Calculated properties

orthorhombic SrCu2O2 (#70), point defect Se_Cu, 1/12 substitution
functional: PET-OMat-S (machine-learned potential)
substitution energy: 0.7 eV

monoclinic RbCaH6N3 (#15), neutral point defect V_H (site 2 of 3), 44 atoms/cell
functional: r2SCAN
net spin moment of the cell: 1 μB
largest spin moment on one atom: 0.312 μB